Simulation summary

Q: What does scalar-relativistic r2SCAN give for a free pair of neutral carbon and lutetium atoms (lowest-energy electronic solution found, head-on encounter, energy as E_CM) (remark: not checked against measurements)?
A: The distance of closest approach (at 1000 eV) is 0.4332 Å and the distance of closest approach (at 3000 eV) is 0.2875 Å.

Q: What does scalar-relativistic Hartree-Fock give for an isolated pair of neutral Na and Re atoms (lowest electronic state found, head-on collision, by centre-of-mass energy) (remark: not checked against measurements)?
A: The distance of closest approach (at 300 eV) is 0.747 Å, the distance of closest approach (at 1000 eV) is 0.530 Å and the distance of closest approach (at 3000 eV) is 0.3642 Å.

Task: estimate the scalar-relativistic MP2 result for an isolated Ti⁰–Ti⁰ atom pair (lowest-energy electronic solution found, head-on encounter, energy as E_CM) (remark: not checked against measurements; less sure, as one determinant describes the pair poorly; far from CCSD(T), as second order isn't enough).
Answer: distance of closest approach (at 1 eV) 1.449 Å and distance of closest approach (at 3 eV) 1.404 Å

Task: estimate the scalar-relativistic MP2 result for an isolated pair of neutral Ne and Cs atoms (lowest electronic state found, head-on collision, by centre-of-mass energy) (remark: not checked against measurements).
Answer: distance of closest approach (at 1000 eV) 0.511 Å

Task: estimate the scalar-relativistic MP2 result for an isolated pair of neutral Ne and Ni atoms (lowest electronic state found, head-on collision, by centre-of-mass energy) (remark: not checked against measurements).
Answer: distance of closest approach (at 3 eV) 1.540 Å, distance of closest approach (at 10 eV) 1.294 Å, distance of closest approach (at 30 eV) 1.062 Å, distance of closest approach (at 100 eV) 0.819 Å, distance of closest approach (at 300 eV) 0.599 Å and distance of closest approach (at 1000 eV) 0.4084 Å

Q: What does scalar-relativistic PBE0 give for a free pair of neutral bromine and silver atoms (lowest-energy electronic solution found, head-on encounter, energy as E_CM) (remark: not checked against measurements)?
A: The distance of closest approach (at 1000 eV) is 0.655 Å and the distance of closest approach (at 3000 eV) is 0.4669 Å.

Q: What does scalar-relativistic MP2 give for a free pair of neutral beryllium and ruthenium atoms (lowest-energy electronic solution found, head-on encounter, energy as E_CM) (remark: not checked against measurements)?
A: The distance of closest approach (at 1 eV) is 1.447 Å, the distance of closest approach (at 3 eV) is 1.365 Å, the distance of closest approach (at 10 eV) is 1.201 Å, the distance of closest approach (at 30 eV) is 0.981 Å, the distance of closest approach (at 100 eV) is 0.750 Å and the distance of closest approach (at 300 eV) is 0.542 Å.

Task: estimate the scalar-relativistic r2SCAN result for a free pair of neutral silicon and gold atoms (lowest-energy electronic solution found, head-on encounter, energy as E_CM) (remark: not checked against measurements).
Answer: distance of closest approach (at 1 eV) 1.705 Å, distance of closest approach (at 3 eV) 1.639 Å, distance of closest approach (at 10 eV) 1.493 Å, distance of closest approach (at 30 eV) 1.297 Å, distance of closest approach (at 100 eV) 1.048 Å and distance of closest approach (at 300 eV) 0.817 Å